According to WC, a (010) slab of orthorhombic Ca2ZrO4 (calcium zirconium oxide) (space group Pbam, no. 55) (19.6 Å slab) has an electron affinity (EA) of 0.91 eV.

According to HSE06, a (010) film of MgLa2IrO6 (magnesium lanthanum iridium oxide) (thickness t ≈ 8 Å) (remark: doubtful) has an electron affinity (EA) of 4.07 eV.